DFT results

crystal & space group & system & method & V/N [Å³/atom] \\
\hline
MgHgS2 & R3m & -1.5% biaxial strain in the (0001) plane & LDA & 22.9 \\